DFT results

Task: estimate the DFT (r2SCAN) result for an O atom (bonded to 1 In, 1 Ga and 2 Zn; 2.56 Å from the defect) at an O vacancy with one H 2.9 Å away (charge -1; as H on metal; the missing O was bonded to 1 Ga and 2 Zn; the metals nearest to the vacant site are Ga at 1.5 Å, Zn at 1.7 Å, Zn at 1.8 Å, Zn at 2.7 Å and Ga at 3.3 Å) in amorphous multicomponent oxide with In, Ga and Zn cations in a mole ratio of 1:3:6 (remark: such values missed their lab check; a learned potential made the glass; metals trap two of the electrons, and in HSE06 such forms are almost never as stable as charge +1).
Answer: oxygen-17 quadrupolar coupling C_Q -2.60 MHz and electric-field-gradient (EFG) asymmetry η 0.46

Q: What does DFT (r2SCAN) give for an O atom (bonded to 1 Ga and 3 Zn; 3.93 Å from the defect) at an O vacancy holding one H (charge -1; as H on metal; the missing O was bonded to 1 Ga and 3 Zn; nearest metals Ga at 1.6 Å, Zn at 1.7 Å, Zn at 2.1 Å, Zn at 2.2 Å and Zn at 3.0 Å) in amorphous gallium zinc oxide with an atomic Ga:Zn ratio of 1:5 (remark: such values missed their lab check; a learned potential made the glass; it may ionize in a larger cell; metals trap two of the electrons, and in HSE06 such forms are almost never as stable as charge +1)?
A: The oxygen-17 quadrupolar coupling C_Q is -3.68 MHz and the electric-field-gradient (EFG) asymmetry η is 0.75.

Task: estimate the HSE06 on r2SCAN geometries result for an O atom (bonded to 4 In; to 3 In and 1 Ga without the defect; 2.48 Å from the defect) at an O vacancy holding one H (charge +1; as H on metal; the missing O was bonded to 4 In; nearest metals In at 2.2 Å, In at 2.3 Å, In at 2.3 Å, In at 2.4 Å and In at 3.6 Å) in amorphous indium gallium oxide with an atomic In:Ga ratio of 3:1 (remark: such values missed their lab check; a learned potential made the glass).
Answer: oxygen-17 quadrupolar coupling C_Q 2.89 MHz

Q: What does r2SCAN with semicore states give for an O atom (bonded to 3 Ga at 1.80 to 2.15 Å) in Ga₂O₃ in the amorphous state (defect-free, melt-quenched sample 6) (remark: such values missed their lab check; a learned potential made the glass)?
A: The oxygen-17 quadrupolar coupling C_Q is 5.19 MHz.

Task: estimate the r2SCAN with semicore states result for an O atom (bonded to 4 In at 2.09 to 2.53 Å) in amorphous multicomponent oxide with In, Ga and Zn cations in a mole ratio of 2:1:1 (defect-free, melt-quenched sample 8) (remark: such values missed their lab check; a learned potential made the glass).
Answer: oxygen-17 quadrupolar coupling C_Q -3.14 MHz

Q: What does HSE06 on r2SCAN geometries give for an O atom (bonded to 2 In and 1 Zn; 2.95 Å from the defect) at interstitial H (charge -1; as a hydroxyl; nearest metals In at 2.5 Å, In at 2.6 Å, Ga at 2.6 Å, In at 2.6 Å and In at 2.8 Å) in amorphous multicomponent oxide with In, Ga and Zn cations in a mole ratio of 3:2:1 (remark: such values missed their lab check; a learned potential made the glass; it may ionize in a larger cell; metals trap two of the electrons, and in HSE06 such forms are almost never as stable as charge +1)?
A: The oxygen-17 quadrupolar coupling C_Q is 4.25 MHz.

Task: estimate the HSE06 on r2SCAN geometries result for an O atom (bonded to 2 In and 2 Ga; 3.84 Å from the defect) at interstitial H (charge -1; as a hydroxyl; nearest metals Ga at 2.2 Å, Ga at 2.3 Å, Ga at 2.3 Å, Ga at 2.6 Å and Ga at 2.7 Å) in amorphous indium gallium oxide with an atomic In:Ga ratio of 1:5 (remark: such values missed their lab check; a learned potential made the glass; metals trap two of the electrons, and in HSE06 such forms are almost never as stable as charge +1; includes a lasting rearrangement of the glass).
Answer: oxygen-17 quadrupolar coupling C_Q 3.82 MHz

Q: What does HSE06 on r2SCAN geometries give for an O atom (bonded to 3 In; 3.72 Å from the defect) at an O vacancy (charge +2; the missing O was bonded to 2 In and 1 Zn; nearest metals In at 1.7 Å, In at 2.4 Å, Zn at 2.8 Å, Ga at 3.1 Å and Zn at 3.5 Å) in amorphous multicomponent oxide with In, Ga and Zn cations in a mole ratio of 2:1:2 (remark: such values missed their lab check; a learned potential made the glass)?
A: The oxygen-17 quadrupolar coupling C_Q is 3.11 MHz.

Q: What does LAK on r2SCAN geometries give for an O atom (bonded to 4 In; 2.64 Å from the defect) at an O vacancy (charge 0; the missing O was bonded to 2 In, 1 Ga and 1 Zn; nearest metals Ga at 1.4 Å, In at 2.0 Å, In at 2.2 Å, Zn at 2.6 Å and Ga at 3.2 Å) in amorphous multicomponent oxide with In, Ga and Zn cations in a mole ratio of 3:1:1 (remark: such values missed their lab check; a learned potential made the glass; it may ionize in a larger cell)?
A: The oxygen-17 quadrupolar coupling C_Q is -1.89 MHz.

Task: estimate the LAK on r2SCAN geometries result for an O atom (bonded to 3 Zn; to 1 In and 3 Zn without the defect; 1.49 Å from the defect) at interstitial H (charge +1; as a hydroxyl; nearest metals In at 2.4 Å, Zn at 2.4 Å, Zn at 2.5 Å, Zn at 2.6 Å and Zn at 2.7 Å) in amorphous multicomponent oxide with In, Ga and Zn cations in a mole ratio of 2:1:3 (remark: such values missed their lab check; a learned potential made the glass).
Answer: oxygen-17 quadrupolar coupling C_Q -2.97 MHz

Task: estimate the DFT (r2SCAN) result for an O atom (bonded to 3 In and 1 Ga; 2.64 Å from the defect) at an O vacancy holding one H (charge -1; as H on metal; the missing O was bonded to 1 In and 2 Ga; nearest metals Ga at 1.5 Å, In at 1.6 Å, Ga at 2.3 Å, Ga at 3.3 Å and In at 3.4 Å) in amorphous indium gallium oxide with an atomic In:Ga ratio of 1:2 (remark: such values missed their lab check; a learned potential made the glass; metals trap two of the electrons, and in HSE06 such forms are almost never as stable as charge +1).
Answer: oxygen-17 quadrupolar coupling C_Q 2.88 MHz and electric-field-gradient (EFG) asymmetry η 0.89

Q: What does LAK on r2SCAN geometries give for an O atom (bonded to 1 Ga and 3 Zn; 3.00 Å from the defect) at an O vacancy (charge 0; the missing O was bonded to 3 Zn; nearest metals Zn at 1.6 Å, Zn at 1.7 Å, Zn at 2.1 Å, Zn at 3.0 Å and Zn at 3.0 Å) in amorphous multicomponent oxide with In, Ga and Zn cations in a mole ratio of 1:1:4 (remark: such values missed their lab check; a learned potential made the glass)?
A: The oxygen-17 quadrupolar coupling C_Q is -2.64 MHz.